Crystal  System  Theory  Result
[Co(C6H12NO4)(H2O)2]⁺(aq)  distorted octahedral, quartet, ligand bound by 2 alcohol OH, 1 amine N and 1 carboxyl O, protonated at coordinated alcohol O ×2; ligand, in any protonation state: bicinate  ωB97M-V/SMD//B3LYP-D4 with no outer waters  Wiberg index of the cobalt–carboxyl oxygen bond 0.22; lowest Wiberg bond order from Co to the ligand's alcohol OH 0.14; highest Wiberg bond order from Co to the ligand's alcohol OH 0.15; Wiberg bond order between cobalt and the ligand's amine nitrogen 0.18; Co–O_w Wiberg bond index (min) 0.13; max. WBI(Co–OH2) 0.16
[Co(C8H4O4)(H2O)5] in water  octahedral, quartet, ligand bound by 1 carboxyl O; ligand, in any protonation state: phthalate  ωB97M-V/SMD//B3LYP-D4 with no outer waters  Wiberg index of the cobalt–carboxyl oxygen bond 0.20; Co–O_w Wiberg bond index (min) 0.15; max. WBI(Co–OH2) 0.17